At the r²SCAN level, a neutral Ti-on-Cu antisite in HfTiCo2Cu2Al2 (P-4m2) (32-atom cell) shows a density of states within about 0.4 eV of the Fermi level of 0.673 states/eV per atom.
At the PBEsol level, the barium titanium aluminum oxide BaTi2AlO6 (Cm, #8) (remark: doubtful: the moment doesn't fit the electron count, so bands are partly filled on this k-mesh) shows a density of states within about 0.4 eV of the Fermi level of 0.366 states/eV per atom, a spin polarisation near the Fermi level of 52.67 % and a largest spin moment on one atom of 0.431 μB.
At the HSEsol level, a silver atom occupying a palladium lattice site (AgPd) in palladium gold tin antimonide Pd3AuSn2Sb6 (R-3, #148) (site fraction 1/6) shows a density of states within about 0.4 eV of the Fermi level of 0.348 states/eV per atom.
At the r²SCAN level, a molybdenum atom occupying a titanium lattice site (MoTi) in scandium hafnium titanium antimonide ScHfTi2Sb2 (I4mm, #107) (site fraction 1/10) shows a density of states within about 0.4 eV of the Fermi level of 0.722 states/eV per atom.
According to PBEsol, a boron atom occupying a carbon lattice site (BC) in CGaMo2 MAX phase (P63/mmc, #194) (site fraction 1/8) has a density of states within about 0.4 eV of the Fermi level of 0.568 states/eV per atom.
According to PBEsol, ordered SrPd2P1.5Sb0.5 (P-4m2, #115) has a density of states within about 0.4 eV of the Fermi level of 0.479 states/eV per atom.
According to BEEF-vdW, NbS3SeW (P3m1, #156) has a density of states within about 0.4 eV of the Fermi level of 0.407 states/eV per atom.
At the HSE06 level, a neutral niobium-on-platinum antisite defect (NbPt) in NbMo4Pt2Cu intermetallic (P-4m2, #115) (cell size N_atoms = 32) shows a density of states within about 0.4 eV of the Fermi level of 0.570 states/eV per atom.